DFT results

Crystal  Symmetry  System  Theory  Remark  E − E(FM start) [meV per Mn atom]
MnAlGe (manganese aluminum germanide)  No. 59  spins 90° spiral  hybrid DFT (HSE06)  doubtful: it includes the strain energy of another functional's geometry  145.2
intermetallic Cu₂MnSn  No. 225  spins tetrahedral  DFT-LDA  doubtful  37.27
ScMnAsO  No. 129  spins up-up-down-down  DFT-LDA  doubtful: it includes the strain energy of another functional's geometry  87.06
MgMnF6  Fm-3m  spins up-down-up-down  HSE12  doubtful: the k-mesh, or the interpolation on it, may be too coarse  -2.569
intermetallic LiMnAu₂  No. 225  spins up-up-down-down  BEEF-vdW  doubtful  21.27
MnPd₅As (manganese palladium arsenide)  No. 123  spins up-up-down  WC  doubtful  78.55
MnMoAs₂ (manganese molybdenum arsenide)  No. 31  spins 90° spiral  DFT (r2SCAN)  doubtful  223.5
intermetallic MnRh₃Ga₂  No. 164  spins 90° spiral  DFT (PBEsol)  doubtful  29.90
intermetallic MnAl  No. 123  spins up-up-down  MS-B86bl  doubtful  86.73
Zr₂Mn₆B (zirconium manganese boride)  No. 225  spins up-up-down  AM05  doubtful: it includes the strain energy of another functional's geometry  60.58
Cu₂MnSbS₄  No. 42  spins 120° spiral  DFT (PBEsol)  doubtful  49.22
intermetallic TiMn₂  No. 227  spins tetrahedral  DFT-LDA  doubtful: it includes the strain energy of another functional's geometry  -4.020
Mn4Ir3PtSn4  P-43m  spins up-up-down-down  optPBE-vdW  doubtful  -70.72
CsK₂MnSe₄ (cesium potassium manganese selenide)  No. 121  spins up-up-down  hybrid DFT (HSE06)  doubtful  -7.449
intermetallic TaMnIr₆  No. 123  spins 120° spiral  DFT-LDA  doubtful  60.12